Simulation summary

With DFT-PBEsol, we obtain for KTl2TaO4 in Cm (-1.5% biaxial strain parallel to (001)) a volume of 20.5 Å³/atom.
With MN12-SX, we obtain for AlB2-type HfB2 in P6/mmm (under uniaxial strain of -3% in the [11-20] direction) a computed band gap of 0.00 eV. Measurements on unstrained HfB2 (P6/mmm) find a band gap of 0 eV (a metal, no gap).
With DFT-PBEsol, we obtain for MgCd2Hg2Se5 in I-4m2 (-1.2% uniaxial strain along [110]) a volume of 27.9 Å³/atom.
Calculations on Mg3CdO4 in P-6m2 with r2SCAN-L yield a hole mass (harmonic mean over directions) of 1.108 m_e.
Calculations on NbCo2Pt in Fm-3m with HSE03 (remark: doubtful: the cell is unstable against strain in DFT) yield a bulk modulus of 207 GPa.
With GLLB-SC, we obtain for InAl2GaBAs5 in Cm (+3% biaxial strain in the (001) plane) a computed band gap of 1.05 eV.
With HSE06+D3, we obtain for PS in C2/c (under 4 GPa pressure) a longest distance from P to its first shell of neighbours of 2.311 Å and a change in volume of -21.61 %.
Calculations on Rh5Sn3 in Cmmm with r2SCAN+SOC yield a formation energy of -0.40 eV/atom.